Computed values

HfMn2P2 [I4/mmm]
functional: DFT-PBEsol
remark: without LO-TO splitting
highest-frequency Γ mode without LO–TO splitting: 466 cm⁻¹